Compound	Space group	Functional	avg. Bader charge (Ba) [e]	avg. Bader charge (Pd) [e]	avg. Bader charge (Au) [e]	avg. Bader charge (Bi) [e]
Bi2AuPdBa	P21/m	r2SCAN+rVV10	1.31	-0.69	-0.65	0.02